Q: What does rev-vdW-DF2 give for tetragonal Ru₄GeP (space group P4mm, tetragonal) (remark: doubtful: it includes the strain energy of another functional's geometry)?
A: The E_form is -0.07 eV per atom.

Q: What does PET-OMAD-S (machine-learned potential) give for GaBN2 (space group P3m1)?
A: The average volume per atom is 8.6 A^3/atom.

Task: estimate the PET-MAD-S 1.6 (machine-learned potential) result for MgCd3S2Se2 (space group P3m1).
Answer: lowest optical phonon frequency at Γ (imaginary shown as negative) 30.62 cm^-1

Task: estimate the PBE+D3(BJ) result for trigonal Ga₄TeSeS₂ (space group P3m1, trigonal) (remark: without LO-TO splitting).
Answer: highest optical phonon frequency at Γ 328 cm^-1